First-principles data

otherwise H-covered Si(001)-2×1, band of the rock of BH2 bonded to Ge and Si (one mode per cell) at the reacting site after the step BH3(g) → BH2* + H* (at the two atoms of one dimer (bare Si and bare Ge)), 2.4 nm² cell | GGA-PBEsol (remark: the product may have lower forms) | ω_harm: 528 cm-1